Computed values

crystal, symmetry, case, functional, remark, result
TaW6, "R-3m, #166", -, MACE-MPA-0 (machine-learned potential), -, volume 16.3 Å³/atom
SrAuCuGe2, "I-4m2, #119", "+2.25% equibiaxial strain in (001), other strain components zero", r2SCAN meta-GGA, -, lowest zone-center optical phonon frequency (negative if imaginary) 10.01 cm^-1
Cu2MnSbS4, "I-42m, #121", -, DFT-LDA, -, mean density of states in a window of roughly ±0.4 eV centred on EF 0.341 states/eV per atom; spin polarisation in the vicinity of the Fermi level 44.32 %; maximum local spin moment 3.781 μB
CdPb5S2Se4, "P1, #1", in the unit cell of CdHg5S2Se4, r2SCAN meta-GGA, -, average nearest-neighbor distance 2.726 Å; average Pb-site bond length (4 nearest neighbors) 2.908 Å
ordered Fe2Sb0.25As0.5P0.25, "Imm2, #44", -, WC, -, mean density of states in a window of roughly ±0.4 eV centred on EF 0.966 states/eV per atom; spin polarisation in the vicinity of the Fermi level -48.31 %; maximum local spin moment 2.370 μB
HfSeH2, "R3m, #160", -, rev-vdW-DF2, without LO-TO splitting, maximum zone-center phonon frequency (no LO-TO splitting) 1413 cm^-1
Ti4ZnPt, "Cmmm, #65", -, DFT (PBEsol), -, volume 15.6 Å³/atom
CaLiAs, "I4/mmm, #139", -, PET-OMAD-S (machine-learned potential), without LO-TO splitting, maximum zone-center phonon frequency (no LO-TO splitting) 365 cm^-1
NiTa, "P4/nmm, #129", -, HSE06 hybrid DFT, -, formation energy from the elements -0.26 eV atom⁻¹
CaZr2Ir2, "I4/mmm, #139", +1.5% (001) biaxial strain, DFT (PBEsol), without LO-TO splitting, maximum zone-center phonon frequency (no LO-TO splitting) 233 cm^-1
BeHg2Zn2Te5, "R3m, #160", -, r2SCAN meta-GGA, -, electron effective mass m* 0.07 m_e
ordered RaMg2Se1.5S1.5, "C2, #5", -, PET-MAD-S 1.6 (machine-learned potential), -, B0 50 GPa
K2ZnO2, I4/mmm, -, SevenNet-0 (machine-learned potential), -, volume 21.3 Å³/atom
LaAu2AgAl2, P-3m1, -, SevenNet-l3i5 (machine-learned potential), -, B0 78 GPa
Ag3Sb, "Pmmn, #59", "+2.25% equibiaxial strain in (010), other strain components zero", r2SCAN meta-GGA, -, average nearest-neighbor distance 2.979 Å; d_min(Ag–first shell) 2.967 Å; longest Ag bond length in the first coordination shell 3.212 Å
YNbP2, "R-3m, #166", in the unit cell of YHfP2, r2SCAN+SOC, -, calculated Eg 0.00 eV